Calculated properties

r2SCAN gives Al self-diffusion along the Σ5 (210)[001] symmetrical tilt grain boundary in face-centred cubic Al (remark: this method missed its lab check; may depend on the cell's width) a migration barrier of the Al self-interstitial (along [1-20]) of 0.69 eV.